Simulation summary

Calculations on the gas-phase protolysis RuCp2 + HI → RuCpI + CpH with ωB97M-V//ωB97X-D3(BJ) (remark: this method missed its lab check on transition metals' reaction enthalpies) yield a H(products) − H(reactants) at 298 K of 176.7 kJ/mol, a Gibbs free energy of the products relative to the reactants at 100 °C and 1 bar of 146.5 kJ/mol, a Gibbs free energy of the products relative to the reactants at 200 °C and 1 bar of 139.1 kJ/mol, a Gibbs free energy of the products relative to the reactants at 300 °C and 1 bar of 131.9 kJ/mol and a Gibbs free energy of the products relative to the reactants at 400 °C and 1 bar of 124.9 kJ/mol.